Calculated properties

When Li on Mg's site next to Na on Mg's site in MgO in Fm-3m (charge -1, spin 1/2, about Cs symmetry) is calculated with r2SCAN on HSE06 geometries (remark: HSE06, which gave the structure, may spread the hole too far), the net spin on all the Li atoms is 0.00 electrons, the net spin on all the Mg atoms is -0.02 electrons, the net spin on all the Na atoms is 0.00 electrons and the net spin on all the O atoms is 1.02 electrons.